First-principles data

rev-vdW-DF2 run on substitutional Mo at a top-layer Si site of the Si-terminated C54-TiSi2(111) surface, axis convention a < b < c (remark: the clean surface is partly reconstructed) finished: height of Mo above the clean surface's top atoms = -0.06 Å, displacement of Mo from the lattice site = 0.21 Å, distance from Mo to the nearest Si = 2.39 Å, distance from Mo to the nearest Ti = 2.47 Å, Bader charge of Mo = -0.39 e, largest displacement of a host atom = 0.21 Å